DFT results

alpha-Al2O3 [R-3c], interstitial C, net spin 0 μB at charge 0 and 1 μB at charge -1; HISS (remark: a lower electronic state was found; such barriers missed their lab check, and real ones can be far lower); classical capture barrier from the configuration-coordinate curves (electron capture at charge 0): 0.84 eV; Marcus capture barrier (electron capture at charge 0): 0.58 eV; Marcus capture barrier (hole capture at charge -1): 1.86 eV
InGaZnO4 [P2/m], N on O's site next to a vacancy of O, with its cations ordered, on the O site with 2 Ga + 2 Zn neighbours at a mean 2.03 Å and the O site with 3 In + 1 Zn neighbours at a mean 2.12 Å, net spin 0 μB at charge +3 and 1 μB at charge +2; DFT-r2SCAN (remark: one charge is never the lowest (negative U); a lower electronic state was found; the pair isn't bound at some charges; an unsure charge correction; one charge would lose its carrier to a band; one vibration describes it poorly; from an extrapolated curve; such barriers missed their lab check, and real ones can be far lower); classical capture barrier from the configuration-coordinate curves (electron capture at charge +3): 0.65 eV
diamond-cubic germanium, substitutional Co dopant, net magnetization 1 μB (q = 0), 2 μB (q = -1); DFT-HSE06 (remark: may be a broken-symmetry spin state; depends on the cell's size; from an extrapolated curve; such barriers missed their lab check, and real ones can be far lower); classical capture barrier from the configuration-coordinate curves (electron capture at charge 0): 2.32 eV; classical capture barrier from the configuration-coordinate curves (hole capture at charge -1): 0.20 eV
4H-SiC [P63mc], Cl on C's site, on the hexagonal site of C, net spin 1 μB at charge 0 and 0 μB at charge -1; HISS (remark: such barriers missed their lab check, and real ones can be far lower); classical capture barrier from the configuration-coordinate curves (electron capture at charge 0): 0.00 eV; Marcus capture barrier (electron capture at charge 0): 0.01 eV
α-quartz SiO2 [P3221], P on O's site, net spin 2 μB at charge +1 and 1 μB at charge 0; DFT-HSE06 (remark: the spin is unsure; such barriers missed their lab check, and real ones can be far lower); classical capture barrier from the configuration-coordinate curves (hole capture at charge 0): 0.27 eV; Marcus capture barrier (hole capture at charge 0): 0.20 eV
wurtzite GaN [P63mc], Os on Ga's site, net spin 1 μB at charge +2 and 0 μB at charge +1; HISS (remark: such barriers missed their lab check, and real ones can be far lower); classical capture barrier from the configuration-coordinate curves (electron capture at charge +2): 2.26 eV; Marcus capture barrier (electron capture at charge +2): 2.18 eV; Marcus capture barrier (hole capture at charge +1): 0.18 eV
hafnon (hafnium orthosilicate), Si-site vacancy, total magnetic moment 1 μB for q = -3 and 0 μB for q = -4, metastable configuration at q = -4; DFT-HSE06 (remark: one charge is never the lowest (negative U); the carrier changes its orbital on the way; such barriers missed their lab check, and real ones can be far lower); classical capture barrier from the configuration-coordinate curves (electron capture at charge -3): 1.05 eV; Marcus capture barrier (electron capture at charge -3): 1.07 eV; Marcus capture barrier (hole capture at charge -4): 0.34 eV
β-silicon nitride [P63/m, No. 176], Si self-interstitial, net magnetization 0 μB (q = -2), 1 μB (q = -3); DFT-r2SCAN (remark: a lower electronic state was found; the carrier changes its orbital on the way; one vibration describes it poorly; from an extrapolated curve; such barriers missed their lab check, and real ones can be far lower); classical capture barrier from the configuration-coordinate curves (electron capture at charge -2): 0.05 eV